Relaxed structures from a DFT study of Na on Al's site in Al4Sb3As (P-43m)

They can include metastable forms and reference structures, such as a clean host or a free molecule. Learned potentials proposed many of the starting structures, and made any amorphous part.

A periodic cell (Al23As6NaSb18, charge -2), relaxed in r2SCAN+rVV10:
48
Lattice="-6.0351 -6.0351 6.0351 -6.0351 6.0351 6.0351 -6.0351 0 -12.0703" pbc="T T T"
Sb -9.016 0.036 -9.084
Al -10.523 -1.417 -7.452
Al -7.443 1.56 -7.53
As -6.019 0.058 -6.079
Sb -9.018 -2.94 -5.962
As -12.05 0.009 -6.023
Sb -9.048 3.039 -6.018
Na -10.815 -4.831 -4.795
Al -7.449 -1.378 -4.626
Al -10.609 1.47 -4.579
Al -4.585 1.473 -4.647
Al -13.468 -1.423 -4.495
Sb -3.06 0.009 -3.087
Sb -6.056 -2.99 -3.004
Sb -11.973 -2.941 -2.986
Sb -15.08 0.031 -2.962
Sb -9.038 0.022 -3.002
Sb -12.055 3.034 -3.018
Al -4.566 -1.465 -1.462
Al -10.57 4.618 -1.458
Al -10.652 -1.377 -1.399
Al -7.475 1.469 -1.447
Al -13.528 1.55 -1.384
Sb -9.022 -2.968 0.003
As -6.023 -0.017 -0.03
Sb -9.076 2.992 0.023
As -12.086 0.049 0.061
Al -4.558 1.411 1.384
Al -13.533 -1.413 1.525
Al -7.451 -1.441 1.476
Al -10.635 1.457 1.502
Al -7.49 4.554 1.454
Sb -12.034 -3.021 3.019
Sb -9.043 0 3.043
Sb -6.014 2.938 2.951
Sb -6.004 -2.992 3.064
Sb -15.032 0.036 3.094
Al -7.524 -4.62 4.531
Al -4.612 4.521 4.53
Al -10.595 -1.462 4.62
Al -13.494 1.43 4.627
Al -7.462 1.448 4.608
As -6.317 5.739 5.744
Sb -8.994 -3.004 6.061
As -12.062 -0.026 6.077
Sb -9.118 2.939 6.055
Al -7.534 4.521 7.448
Al -10.655 1.405 7.538

A periodic cell (Al23As6NaSb18), relaxed in r2SCAN+rVV10:
48
Lattice="-6.0351 -6.0351 6.0351 -6.0351 6.0351 6.0351 -6.0351 0 -12.0703" pbc="T T T"
Sb -9.052 0.001 -9.047
Al -10.612 -1.469 -7.438
Al -7.522 1.466 -7.435
Sb -8.684 -2.843 -6.223
As -12.056 -0.034 -5.987
As -5.996 0.084 -6.034
Sb -9.085 3.061 -5.996
Na -10.745 -4.512 -5.026
Al -10.599 1.422 -4.582
Al -13.461 -1.526 -4.515
Al -7.345 -1.374 -4.549
Sb -3.093 0.001 -3.081
Sb -15.081 -0.057 -2.98
Sb -9.044 -0.029 -3.016
Sb -12.032 3.047 -3.043
Sb -12.046 -3.039 -2.86
Al -13.406 1.353 -1.485
Al -7.482 1.446 -1.457
Al -10.611 4.689 -1.485
Al -10.583 -1.459 -1.384
Al -4.561 -1.456 -1.432
Sb -8.973 -2.986 0.049
As -12.006 0.003 0.049
As -6.029 -0.011 -0.019
Sb -9.056 3.048 -0.042
Al -10.628 -4.504 1.429
Al -4.589 1.418 1.413
Al -13.545 -1.367 1.478
Al -7.428 -1.428 1.5
Al -10.583 1.483 1.464
Al -7.501 4.574 1.458
Sb -12.091 -2.974 3.032
Sb -9.039 0.003 3.042
Sb -15.06 0.166 3.04
Sb -6.06 2.938 2.972
Sb -6.028 -3.047 3.076
Sb -12.034 3.013 3.05
Al -7.561 -4.654 4.534
Al -10.608 -1.447 4.623
Al -7.473 1.424 4.632
Al -4.662 4.518 4.55
Al -13.456 1.454 4.657
As -6.291 5.798 5.809
Sb -9.021 -3.035 6.043
As -12.059 -0.022 6.086
Sb -9.103 2.947 6.067
Al -10.625 1.404 7.541
Al -7.539 4.539 7.464

A periodic cell (Al23As6NaSb18, atomic moments summing to 0.9 μB), relaxed in r2SCAN+rVV10:
48
Lattice="-6.0351 -6.0351 6.0351 -6.0351 6.0351 6.0351 -6.0351 0 -12.0703" pbc="T T T"
Al -7.509 1.425 -7.466
Sb -8.866 -2.86 -6.097
As -5.992 0.046 -6.061
As -12.06 0.019 -6.035
Sb -9.062 3.041 -6.029
Na -10.842 -4.54 -4.732
Al -7.381 -1.37 -4.563
Al -10.613 1.458 -4.581
Al -4.589 1.492 -4.617
Sb -3.074 -0.014 -3.086
Sb -6.03 -3.015 -2.989
Sb -15.083 -0.024 -2.962
Sb -9.033 0.013 -3.02
Sb -12.062 3.036 -3.029
Sb -12.195 -2.791 -2.794
Al -10.599 4.625 -1.477
Al -4.569 -1.461 -1.445
Al -13.462 1.436 -1.433
Al -7.469 1.455 -1.444
Al -10.556 -1.36 -1.345
Sb -9 -3.011 0.014
As -6.028 -0.023 -0.022
Sb -9.061 3.014 -0.012
As -12.046 0.042 0.071
Al -4.58 1.41 1.404
Al -7.493 4.566 1.44
Al -7.439 -1.453 1.468
Al -13.524 -1.418 1.466
Al -10.598 1.475 1.496
Sb -6.042 2.947 2.948
Sb -12.065 -3.004 3.02
Sb -9.034 -0.019 3.029
Sb -3.001 -0.029 2.987
Sb -6.033 -3.055 3.056
Sb -15.024 0.064 3.06
Al -7.526 -4.683 4.534
Al -4.657 4.516 4.546
Al -10.605 -1.46 4.608
Al -4.6 -1.444 4.601
Al -13.455 1.425 4.643
Al -7.478 1.447 4.587
As -6.213 5.837 5.862
Sb -9.017 -3.053 6.019
Sb -9.11 2.937 6.04
As -12.046 -0.036 6.077
Al -7.482 -1.422 7.449
Al -7.525 4.511 7.418
Al -10.631 1.401 7.521

A periodic cell (Al23As6NaSb18, charge -1, atomic moments summing to 0.5 μB), relaxed in r2SCAN+rVV10:
48
Lattice="-6.0351 -6.0351 6.0351 -6.0351 6.0351 6.0351 -6.0351 0 -12.0703" pbc="T T T"
Sb -9.026 0.007 -9.047
Al -10.621 -1.427 -7.45
Al -7.465 1.534 -7.496
Sb -8.753 -2.804 -6.167
As -5.993 0.083 -6.065
As -12.072 -0.012 -5.98
Sb -9.062 3.037 -6.013
Na -10.718 -4.561 -5.008
Al -10.599 1.451 -4.578
Al -4.572 1.498 -4.618
Al -13.485 -1.479 -4.476
Al -7.352 -1.336 -4.546
Sb -3.071 -0.008 -3.075
Sb -11.985 -2.999 -2.965
Sb -15.109 -0.018 -2.962
Sb -9.047 -0.005 -2.998
Sb -12.043 3.033 -3.02
Al -10.582 4.671 -1.495
Al -4.563 -1.465 -1.439
Al -10.631 -1.438 -1.399
Al -13.442 1.403 -1.45
Al -7.476 1.45 -1.446
Sb -8.994 -2.985 0.021
As -6.024 -0.019 -0.013
Sb -9.066 3.03 -0.024
As -12.037 0.008 0.065
Al -4.571 1.409 1.413
Al -13.536 -1.414 1.505
Al -7.443 -1.44 1.492
Al -10.602 1.473 1.473
Al -7.495 4.557 1.456
Sb -12.056 -3.013 3.029
Sb -9.046 -0.001 3.042
Sb -15.048 0.116 3.007
Sb -6.043 2.933 2.968
Sb -12.054 3.017 3.049
Sb -6.035 -3.039 3.079
Al -7.543 -4.669 4.56
Al -10.603 -1.464 4.623
Al -13.487 1.423 4.629
Al -7.472 1.429 4.622
Al -4.655 4.508 4.559
As -6.268 5.784 5.837
Sb -9.01 -3.028 6.06
As -12.064 -0.029 6.08
Sb -9.109 2.939 6.064
Al -10.647 1.407 7.538
Al -7.537 4.518 7.464

A periodic cell (Al23As6NaSb18, atomic moments summing to 0.9 μB), relaxed in r2SCAN+rVV10:
48
Lattice="-6.0351 -6.0351 6.0351 -6.0351 6.0351 6.0351 -6.0351 0 -12.0703" pbc="T T T"
Al -7.512 1.401 -7.438
Sb -8.734 -2.773 -6.24
As -5.952 0.058 -6.056
As -12.053 0.01 -6.028
Sb -9.045 3.051 -6.018
Na -10.887 -4.237 -4.925
Al -7.338 -1.355 -4.555
Al -10.598 1.455 -4.589
Sb -3.081 -0.019 -3.102
Sb -6.028 -3.025 -2.978
Sb -15.093 -0.032 -2.982
Sb -9.035 -0.005 -3.028
Sb -12.038 3.04 -3.033
Sb -12.214 -2.798 -2.739
Al -13.422 1.387 -1.474
Al -7.462 1.446 -1.457
Al -10.558 4.667 -1.52
Al -4.566 -1.457 -1.446
Al -10.548 -1.362 -1.322
Sb -9.05 3.03 -0.05
Sb -8.969 -3.008 0.011
As -6.015 -0.014 -0.02
As -12.037 0.043 0.088
Al -10.616 -4.502 1.421
Al -4.574 1.434 1.4
Al -7.488 4.568 1.423
Al -13.567 -1.362 1.508
Al -7.427 -1.443 1.472
Al -10.584 1.508 1.477
Sb -15.158 0.208 2.941
Sb -12.082 -2.98 3.018
Sb -9.036 -0.008 3.017
Sb -3 -0.022 2.981
Sb -6.041 2.958 2.955
Sb -6.04 -3.067 3.056
Al -7.516 -4.727 4.533
Al -10.598 -1.457 4.602
Al -4.61 -1.436 4.578
Al -13.499 1.387 4.595
Al -7.473 1.44 4.585
Al -4.65 4.517 4.56
As -6.163 5.866 5.907
Sb -8.996 -3.061 6
Sb -9.091 2.949 6.036
As -12.053 -0.028 6.054
Al -7.506 4.517 7.424
Al -7.476 -1.443 7.458
Al -10.633 1.413 7.499

A periodic cell (Al23As6NaSb18, atomic moments summing to 0.9 μB), relaxed in r2SCAN+rVV10 with forces of up to 0.13 eV/Å left:
48
Lattice="-6.0351 -6.0351 6.0351 -6.0351 6.0351 6.0351 -6.0351 0 -12.0703" pbc="T T T"
Al -7.513 1.421 -7.463
Al -10.556 -1.489 -7.425
As -5.99 0.04 -6.062
As -12.02 0.013 -6.049
Sb -9.066 3.036 -6.026
Sb -8.979 -3.02 -5.936
Al -7.408 -1.416 -4.619
Al -10.612 1.455 -4.563
Al -4.569 1.477 -4.622
Na -10.979 -4.599 -4.494
Sb -3.034 -0.007 -3.085
Sb -6.009 -2.979 -2.998
Sb -15.07 0.002 -2.966
Sb -9.001 0.008 -3.041
Sb -12.071 3.027 -3.02
Sb -12.291 -2.689 -2.72
Al -7.45 1.454 -1.456
Al -10.605 4.625 -1.488
Al -4.541 -1.444 -1.446
Al -13.492 1.48 -1.397
Al -10.531 -1.333 -1.348
Sb -8.993 -3.011 0.007
As -6.006 -0.011 -0.024
Sb -9.041 3.023 -0.029
As -12.022 0.073 0.06
Al -13.468 -1.44 1.416
Al -4.555 1.41 1.414
Al -7.468 4.569 1.429
Al -7.419 -1.452 1.458
Al -10.586 1.497 1.499
Sb -6.017 2.959 2.949
Sb -12.036 -3.004 3.016
Sb -9.012 -0.009 3.012
Sb -2.991 -0.043 2.992
Sb -6.002 -3.031 3.059
Sb -14.931 -0.008 3.08
Al -7.484 -4.664 4.535
Al -4.634 4.534 4.543
Al -10.576 -1.449 4.6
Al -7.447 1.444 4.579
Al -13.418 1.454 4.635
As -6.187 5.846 5.869
Sb -9.001 -3.05 6.015
Sb -9.089 2.932 6.028
As -12.026 -0.029 6.067
Al -7.485 -1.387 7.426
Al -7.519 4.503 7.417
Al -10.626 1.417 7.517

A periodic cell (Al23As6NaSb18, charge -2), relaxed in r2SCAN+rVV10 with forces of up to 0.14 eV/Å left:
48
Lattice="-6.0351 -6.0351 6.0351 -6.0351 6.0351 6.0351 -6.0351 0 -12.0703" pbc="T T T"
Sb -9.03 0.049 -9.059
Al -7.47 1.566 -7.488
Al -10.531 -1.41 -7.424
As -6.032 0.074 -6.051
As -12.056 0.015 -5.988
Sb -9.062 3.053 -5.976
Sb -9.019 -2.929 -5.943
Na -10.872 -4.778 -4.778
Al -7.461 -1.371 -4.6
Al -4.601 1.487 -4.619
Al -13.492 -1.406 -4.464
Al -10.619 1.482 -4.545
Sb -3.078 0.023 -3.058
Sb -6.074 -2.976 -2.977
Sb -9.045 0.027 -2.975
Sb -12.06 3.051 -2.991
Sb -12.021 -2.907 -2.925
Sb -15.099 0.055 -2.935
Al -4.583 -1.453 -1.434
Al -10.659 -1.36 -1.365
Al -7.483 1.482 -1.422
Al -13.531 1.564 -1.362
Al -10.576 4.64 -1.434
Sb -9.035 -2.957 0.028
As -6.035 -0.003 0.001
Sb -9.084 3.008 0.046
As -12.091 0.07 0.093
Al -4.568 1.428 1.409
Al -7.469 -1.428 1.503
Al -10.642 1.48 1.53
Al -7.503 4.57 1.481
Al -13.547 -1.387 1.556
Sb -12.047 -3.004 3.042
Sb -6.02 2.954 2.974
Sb -6.024 -2.975 3.096
Sb -9.05 0.019 3.074
Sb -15.062 0.069 3.105
Al -7.542 -4.602 4.556
Al -10.612 -1.442 4.643
Al -13.514 1.441 4.648
Al -7.462 1.462 4.637
Al -4.612 4.532 4.557
As -6.339 5.74 5.76
Sb -9.01 -2.983 6.083
As -12.078 -0.01 6.104
Sb -9.134 2.946 6.076
Al -7.558 4.521 7.481
Al -10.676 1.424 7.564

A periodic cell (Al23As6NaSb18, charge -2), relaxed in r2SCAN+rVV10:
48
Lattice="-6.0351 -6.0351 6.0351 -6.0351 6.0351 6.0351 -6.0351 0 -12.0703" pbc="T T T"
Sb -9.022 0.035 -9.074
Al -7.473 1.569 -7.509
Al -10.536 -1.418 -7.442
As -6.043 0.055 -6.073
As -12.06 0.022 -6.02
Sb -9.076 3.054 -6.002
Sb -9.078 -2.971 -5.93
Na -10.85 -4.846 -4.621
Al -7.488 -1.389 -4.63
Al -10.636 1.486 -4.56
Al -4.601 1.464 -4.636
Al -13.489 -1.406 -4.506
Sb -3.06 0.017 -3.078
Sb -6.075 -2.972 -2.993
Sb -15.083 0.049 -2.964
Sb -9.057 0.03 -2.999
Sb -12.082 3.058 -3.008
Sb -12.026 -2.894 -2.943
Al -4.584 -1.442 -1.46
Al -10.665 -1.352 -1.379
Al -7.49 1.478 -1.448
Al -13.553 1.57 -1.37
Al -10.581 4.617 -1.44
Sb -9.047 -2.965 0.014
As -6.04 0.001 -0.022
Sb -9.085 2.992 0.039
As -12.098 0.075 0.075
Al -4.569 1.418 1.403
Al -13.531 -1.411 1.52
Al -7.473 -1.427 1.473
Al -10.649 1.471 1.526
Al -7.494 4.566 1.455
Sb -12.039 -3.017 3.021
Sb -6.023 2.954 2.961
Sb -6.022 -2.97 3.059
Sb -14.997 0.007 3.137
Sb -9.057 0.007 3.055
Al -7.525 -4.606 4.532
Al -4.621 4.546 4.531
Al -10.608 -1.455 4.63
Al -7.472 1.458 4.609
Al -13.492 1.446 4.651
As -6.277 5.805 5.772
Sb -9.124 2.964 6.043
Sb -9.009 -3.004 6.065
As -12.056 -0.006 6.095
Al -7.536 4.549 7.426
Al -10.651 1.435 7.549

A periodic cell (Al47As12NaSb36, charge -2), relaxed in r2SCAN+rVV10:
96
Lattice="6.0351 12.0703 6.0351 6.0351 6.0351 -12.0703 -6.0351 12.0703 -6.0351" pbc="T T T"
Sb 0.009 15.11 -15.093
Al 1.516 16.692 -13.542
Sb 3.056 9.038 -12.061
Sb 3.018 15.063 -12.077
As 0.008 18.111 -12.099
Sb 3.028 21.133 -12.076
Al 4.63 10.595 -10.551
Al 1.455 13.51 -10.635
Al 4.589 16.645 -10.642
Al -1.431 16.673 -10.641
Al 1.451 19.556 -10.647
Al 4.589 22.692 -10.624
Sb 3.052 6.037 -9.06
Sb 0.006 9.047 -9.055
Sb 2.996 12.062 -9.059
Sb 0.006 15.073 -9.093
Sb 6.025 15.066 -9.056
Sb 3.03 18.104 -9.07
Sb 0.002 21.121 -9.061
Sb 6.049 21.12 -9.054
Sb 6.095 9.083 -9.008
Sb -3.019 12.072 -9.026
Sb 3.022 24.14 -9.048
Al 4.62 7.556 -7.506
Al 1.433 10.638 -7.47
Al 7.446 10.642 -7.463
Al 4.571 13.501 -7.483
Al -1.466 13.593 -7.458
Al 1.452 16.638 -7.523
Al 7.483 16.636 -7.496
Al 4.599 19.549 -7.493
Al 1.45 22.688 -7.487
Al 7.508 22.676 -7.47
Al 4.604 25.601 -7.493
As 0.036 18.096 -6.08
Sb 2.984 9.039 -6.034
Sb -3.017 9.075 -6.033
As -0.026 12.077 -6.033
As 5.996 12.062 -6.003
Sb 8.976 15.001 -6.034
Sb -2.971 15.118 -5.981
Sb 3.014 15.086 -6.036
As 6.045 18.095 -6.041
Sb 3.042 21.13 -6.041
As 6.041 24.131 -6.046
Sb 3.021 27.151 -6.035
Na -4.809 13.294 -4.811
Al 1.473 19.517 -4.651
Al 1.44 7.478 -4.588
Al 4.553 10.604 -4.588
Al 1.427 13.522 -4.589
Al 7.428 13.482 -4.567
Al 10.554 16.583 -4.644
Al -1.424 16.676 -4.631
Al 4.591 16.654 -4.591
Al 7.502 19.549 -4.592
Al 4.59 22.712 -4.575
Al -1.47 10.659 -4.525
Sb 0.006 21.034 -3.102
Sb 0.014 3.004 -2.987
Sb -3.013 6.031 -3.019
Sb 3.014 6.029 -3.045
Sb -0.004 9.03 -3.024
Sb -2.989 12.116 -2.991
Sb 3.004 12.07 -3.011
Sb -0.002 15.098 -3.012
Sb 6.036 15.095 -2.999
Sb -3.011 18.087 -3.016
Sb 3.026 18.106 -3.02
Al 4.591 7.465 -1.47
Al 1.433 10.611 -1.453
Al -1.449 13.492 -1.452
Al 1.452 16.657 -1.453
Al 7.503 16.677 -1.452
Al -1.458 19.548 -1.463
Al 1.397 22.617 -1.525
Al 1.524 4.56 -1.412
Al -1.429 7.466 -1.436
Al 4.583 13.515 -1.445
Al 4.583 19.566 -1.438
As 0.009 6.001 0.004
Sb 3.018 9.031 -0.017
As -0.002 12.064 -0.007
As 6.035 12.06 0.002
Sb 3.021 15.085 0.008
As 0.005 18.11 -0.001
As 6.031 18.097 -0.002
Al 1.45 7.461 1.444
Al 4.581 10.601 1.44
Al 1.421 13.507 1.415
Al 1.452 19.568 1.446
Al 7.484 13.513 1.459
Al 4.607 16.642 1.464
Sb 2.959 12.053 2.953
Al 4.531 13.458 4.523
As 5.747 11.761 5.74

A periodic cell (Al47As12NaSb36, atomic moments summing to 0.9 μB), relaxed in r2SCAN+rVV10:
96
Lattice="6.0351 12.0703 6.0351 6.0351 6.0351 -12.0703 -6.0351 12.0703 -6.0351" pbc="T T T"
Na 1.204 19.614 -16.831
Sb -0.004 15.115 -15.103
Al 1.463 16.716 -13.572
As 0.01 12.073 -12.071
Sb -3.012 15.082 -12.068
Sb 3.003 15.121 -12.097
As 0.018 18.096 -12.057
Sb 3.044 21.132 -12.048
Al 4.589 10.626 -10.638
Al 1.452 13.526 -10.642
Al -1.447 16.651 -10.625
Al 4.586 16.669 -10.637
Al 1.454 19.568 -10.622
Al 4.6 22.713 -10.604
Sb 0.007 15.084 -9.053
Sb 6.017 15.079 -9.062
Sb 3.026 18.111 -9.057
Sb 0.002 9.047 -9.047
Sb 3.008 12.079 -9.05
Sb 0.01 21.129 -9.046
Sb 6.05 21.132 -9.046
Sb 3.022 24.153 -9.038
Sb 5.93 9.234 -8.831
Al 4.582 7.438 -7.46
Al 1.448 10.615 -7.484
Al -1.428 13.481 -7.477
Al 4.588 13.52 -7.478
Al 1.463 16.656 -7.492
Al 7.467 16.652 -7.494
Al 4.601 19.559 -7.486
Al 1.457 22.702 -7.472
Al 7.5 22.691 -7.47
Al 4.608 25.605 -7.485
Al 7.522 10.704 -7.387
Sb -2.829 15.225 -6.092
As 0.054 18.134 -6.058
As -0.001 6.036 -6.023
Sb 3.013 9.045 -6.022
Sb -3.029 9.078 -6.037
As 0.018 12.061 -6.02
As 6.013 12.103 -5.978
Sb 8.989 15.034 -6.049
Sb 3.026 15.095 -6.029
As 6.041 18.107 -6.033
Sb 3.05 21.14 -6.039
Sb 9.075 21.097 -6.043
Al 10.574 16.607 -4.656
Al 1.428 7.481 -4.574
Al 4.582 10.619 -4.575
Al -1.492 10.677 -4.572
Al 1.454 13.531 -4.582
Al -1.354 16.727 -4.557
Al 4.599 16.666 -4.581
Al 1.487 19.561 -4.615
Al 7.49 19.556 -4.584
Al 4.599 22.712 -4.575
Al 7.457 13.528 -4.545
Sb -0.008 21.072 -3.077
Sb -3.015 6.038 -3.013
Sb 3.024 6.035 -3.021
Sb -0.02 9.082 -3.029
Sb 3.017 12.075 -3.009
Sb -2.994 12.184 -3.004
Sb 0.031 15.098 -2.992
Sb 6.032 15.107 -2.985
Sb -3.009 18.113 -3.016
Sb 3.033 18.119 -3.015
Sb 9.069 18.089 -3.034
Sb 3.008 24.129 -2.999
Al -1.451 7.498 -1.452
Al 4.596 7.483 -1.45
Al 1.389 22.646 -1.496
Al 1.445 4.576 -1.434
Al 1.44 10.632 -1.449
Al -1.42 13.517 -1.426
Al 4.588 13.523 -1.434
Al 1.472 16.678 -1.436
Al 7.494 16.676 -1.435
Al -1.443 19.56 -1.446
Al 4.586 19.569 -1.427
As 0.002 6.043 -0.002
Sb 3.014 9.044 -0.017
As 0.013 12.074 0.01
As 6.04 12.072 0.007
Sb 3.028 15.095 0.016
As 0.011 18.114 0.008
Al 1.451 7.488 1.449
Al 4.582 10.617 1.433
Al 1.433 13.528 1.432
Al 7.489 13.521 1.458
Al 4.603 16.654 1.469
Al 1.454 19.572 1.452
Sb 2.959 12.046 2.958
Sb 6.031 15.063 3.042
Al 4.532 13.439 4.529
As 5.839 11.874 5.836

A periodic cell (Al47As12NaSb36, charge -1, atomic moments summing to 0.5 μB), relaxed in r2SCAN+rVV10:
96
Lattice="6.0351 12.0703 6.0351 6.0351 6.0351 -12.0703 -6.0351 12.0703 -6.0351" pbc="T T T"
Sb 3.015 12.074 -15.08
Sb 0.006 15.12 -15.094
Al 1.511 16.734 -13.594
Al 4.587 13.525 -13.513
Al 4.581 25.596 -13.52
Sb 3.047 9.04 -12.061
As 0.006 12.077 -12.075
As 6.022 12.071 -12.056
Sb -3.016 15.089 -12.067
Sb 3.006 15.119 -12.099
As 0.023 18.116 -12.099
Sb 3.031 21.145 -12.08
Al 1.456 13.534 -10.65
Al 4.606 10.609 -10.566
Al -1.43 16.672 -10.649
Al 4.59 16.668 -10.648
Al 1.456 19.574 -10.647
Al 4.587 22.707 -10.62
Sb 3.043 6.035 -9.059
Sb 2.994 12.088 -9.064
Sb -0.001 15.086 -9.065
Sb 6.018 15.081 -9.067
Sb 3.026 18.116 -9.071
Sb 6.047 21.134 -9.057
Sb 0.006 9.049 -9.047
Sb 6.103 9.117 -9.031
Sb 9.05 12.079 -9.043
Sb 3.019 24.159 -9.05
Al 4.644 7.523 -7.533
Al 1.452 10.628 -7.481
Al 7.455 10.658 -7.453
Al -1.422 13.477 -7.473
Al 4.578 13.517 -7.49
Al 7.467 16.65 -7.497
Al 1.463 16.658 -7.507
Al 10.554 19.47 -7.526
Al 4.599 19.562 -7.495
Al 1.455 22.707 -7.482
Al 7.501 22.683 -7.465
Al 4.605 25.612 -7.491
Sb -2.766 15.337 -6.173
As 11.839 17.866 -6.248
Sb 3.028 9.038 -6.057
As 0.07 18.151 -6.074
As -0.006 6.033 -6.026
Sb -3.022 9.08 -6.028
As 0.008 12.049 -6.006
As 6 12.083 -6.006
Sb 8.981 15.031 -6.042
Sb 3.024 15.099 -6.039
As 6.038 18.108 -6.038
Sb 3.056 21.153 -6.045
Na -4.691 13.548 -5.007
Al 1.442 7.494 -4.602
Al 4.564 10.621 -4.592
Al 1.448 13.539 -4.591
Al 7.437 13.507 -4.572
Al 10.559 16.597 -4.638
Al 4.595 16.666 -4.586
Al 1.497 19.567 -4.628
Al 7.495 19.553 -4.588
Al 4.601 22.72 -4.568
Al -1.485 10.659 -4.517
Al -1.333 16.769 -4.548
Sb -3.03 12.198 -3.081
Sb -0.01 21.058 -3.091
Sb -0.009 2.991 -2.982
Sb 3.029 6.052 -3.049
Sb 0 9.044 -3.025
Sb 6.044 9.068 -3.028
Sb 3.009 12.078 -3.014
Sb 0.021 15.1 -2.996
Sb 6.035 15.102 -2.997
Sb 3.032 18.121 -3.018
Sb 2.994 24.126 -2.986
Al 1.433 4.62 -1.457
Al 4.596 7.496 -1.462
Al 1.431 10.628 -1.455
Al -1.468 13.496 -1.473
Al 1.371 22.621 -1.493
Al 4.582 13.527 -1.441
Al 1.464 16.679 -1.442
Al 7.495 16.682 -1.445
Al 4.582 19.573 -1.427
Sb 3.015 9.05 -0.018
As -0.009 12.084 -0.021
As 6.038 12.077 0.004
Sb 3.022 15.098 0.012
As 0.006 18.119 0.005
Al 1.452 7.485 1.441
Al 4.579 10.62 1.435
Al 1.416 13.522 1.412
Al 7.488 13.525 1.462
Al 4.598 16.655 1.473
Al 1.45 19.576 1.451
Sb 2.95 12.057 2.952

A periodic cell (Al23As6NaSb18, charge -1, atomic moments summing to 0.4 μB), relaxed in r2SCAN+rVV10:
48
Lattice="-6.0351 -6.0351 6.0351 -6.0351 6.0351 6.0351 -6.0351 0 -12.0703" pbc="T T T"
Al -7.489 1.551 -7.522
Al -10.56 -1.446 -7.436
Sb -9.016 -2.985 -5.965
As -12.061 -0.004 -6.013
As -6.076 0.082 -6.045
Sb -9.1 3.049 -6.039
Na -10.617 -4.973 -4.653
Al -7.477 -1.404 -4.614
Al -10.625 1.459 -4.584
Al -4.597 1.482 -4.63
Al -13.458 -1.467 -4.509
Sb -3.072 0.016 -3.066
Sb -12.088 3.048 -3.059
Sb -11.969 -3.018 -2.988
Sb -6.049 -2.984 -3.007
Sb -15.064 -0.003 -2.957
Sb -9.063 0.006 -3.014
Al -7.5 1.463 -1.457
Al -10.662 -1.41 -1.424
Al -4.582 -1.448 -1.449
Al -13.529 1.545 -1.42
Al -10.717 4.599 -1.41
Sb -9.039 -2.956 0.023
As -6.044 0 -0.028
As -12.072 0.065 0.016
Sb -9.081 3.025 0.009
Al -13.501 -1.437 1.404
Al -4.568 1.416 1.4
Al -7.45 -1.429 1.484
Al -10.641 1.465 1.49
Al -7.503 4.579 1.462
Sb -6.047 2.941 2.95
Sb -12.061 -2.995 3.027
Sb -9.05 0.019 3.036
Sb -3.004 0.014 3.001
Sb -6.014 -3.005 3.059
Sb -14.845 -0.168 3.304
Al -7.527 -4.611 4.541
Al -4.667 4.547 4.523
Al -10.597 -1.442 4.623
Al -7.473 1.448 4.618
Al -13.421 1.504 4.715
As -6.266 5.834 5.808
Sb -9.123 2.951 6.045
Sb -9.016 -3.009 6.052
As -12.039 -0.014 6.109
Al -7.549 4.558 7.415
Al -10.615 1.414 7.563

A periodic cell (Al23As6NaSb18, net moment 2 μB), relaxed in HSE06:
48
Lattice="-6.0351 -6.0351 6.0351 -6.0351 6.0351 6.0351 -6.0351 0 -12.0703" pbc="T T T"
Al -7.52 1.413 -7.455
Sb -8.841 -2.847 -6.128
As -5.988 0.038 -6.056
As -12.058 0.019 -6.031
Sb -9.062 3.038 -6.026
Na -10.853 -4.519 -4.739
Al -10.608 1.46 -4.571
Al -4.581 1.487 -4.606
Al -7.379 -1.375 -4.548
Sb -3.067 -0.019 -3.083
Sb -6.02 -3.018 -2.987
Sb -15.09 -0.024 -2.97
Sb -9.029 0.017 -3.017
Sb -12.066 3.037 -3.027
Sb -12.217 -2.779 -2.769
Al -10.59 4.624 -1.488
Al -4.566 -1.461 -1.45
Al -13.458 1.417 -1.448
Al -7.468 1.459 -1.445
Al -10.54 -1.362 -1.343
Sb -8.999 -3.014 0.022
As -6.025 -0.022 -0.017
Sb -9.059 3.019 -0.019
As -12.042 0.033 0.072
Al -4.578 1.413 1.418
Al -7.493 4.561 1.442
Al -7.447 -1.453 1.475
Al -13.533 -1.417 1.48
Al -10.59 1.48 1.492
Sb -6.036 -3.057 3.048
Sb -12.065 -3.007 3.018
Sb -9.04 -0.018 3.029
Sb -3 -0.034 2.992
Sb -6.04 2.95 2.958
Sb -15.03 0.078 3.055
Al -7.529 -4.682 4.532
Al -4.651 4.513 4.545
Al -10.603 -1.466 4.602
Al -4.609 -1.446 4.587
Al -13.463 1.427 4.634
Al -7.485 1.445 4.58
As -6.214 5.835 5.856
Sb -9.022 -3.059 6.02
Sb -9.105 2.943 6.035
As -12.046 -0.034 6.074
Al -7.498 -1.423 7.446
Al -7.526 4.51 7.418
Al -10.625 1.409 7.517

A periodic cell (Al23As6NaSb18, charge -1, net moment 1 μB), relaxed in HSE06:
48
Lattice="-6.0351 -6.0351 6.0351 -6.0351 6.0351 6.0351 -6.0351 0 -12.0703" pbc="T T T"
Sb -9.024 0.005 -9.042
Al -10.641 -1.416 -7.459
Al -7.465 1.543 -7.5
Sb -8.737 -2.771 -6.197
As -5.988 0.079 -6.078
As -12.084 -0.005 -5.977
Sb -9.061 3.038 -6.009
Na -10.7 -4.56 -4.994
Al -10.598 1.454 -4.573
Al -4.565 1.491 -4.619
Al -13.498 -1.474 -4.469
Al -7.346 -1.326 -4.536
Sb -3.066 -0.014 -3.076
Sb -11.99 -2.985 -2.972
Sb -6.023 -3.019 -2.982
Sb -15.121 -0.013 -2.962
Sb -9.046 -0.002 -2.992
Sb -12.044 3.036 -3.014
Al -13.441 1.393 -1.455
Al -10.563 4.662 -1.499
Al -4.563 -1.466 -1.442
Al -10.635 -1.437 -1.403
Al -7.474 1.456 -1.444
Sb -9.002 -2.992 0.007
As -6.028 -0.024 -0.009
Sb -9.066 3.024 -0.016
As -12.039 0.007 0.074
Al -4.568 1.408 1.415
Al -7.458 -1.451 1.487
Al -13.532 -1.427 1.518
Al -10.599 1.474 1.482
Al -7.493 4.551 1.456
Sb -12.046 -3.024 3.026
Sb -9.045 -0.008 3.045
Sb -15.039 0.107 3.003
Sb -6.039 2.931 2.966
Sb -6.045 -3.036 3.078
Al -7.548 -4.669 4.561
Al -10.603 -1.472 4.622
Al -13.49 1.415 4.624
Al -7.478 1.437 4.616
Al -4.655 4.502 4.559
As -6.263 5.79 5.842
Sb -9.009 -3.027 6.065
As -12.058 -0.029 6.082
Sb -9.112 2.942 6.063
Al -10.65 1.416 7.54
Al -7.54 4.514 7.463
